Within revPBE, HgSO4 in F-43m is found to have a calculated Eg^dir of 1.605 eV.
Within HSE06@PBE, ordered CdS0.75Se0.25 in P3m1 is found to have a calculated Eg^dir of 1.552 eV.
Within LDA, MgCd2SSe2 in Imm2 is found to have a calculated Eg^dir of 0.948 eV.
Within HSE06@PBE, GaP in R-3m is found to have a calculated Eg^dir of 1.864 eV. In experiments on GaP (zincblende, F-43m), the smallest direct gap is 2.78 eV (300 K).